{"formula": "SrNiTeO₆", "sg": "P312, no. 149", "xc": "r²SCAN+U", "formation energy [eV per atom]": -1.66}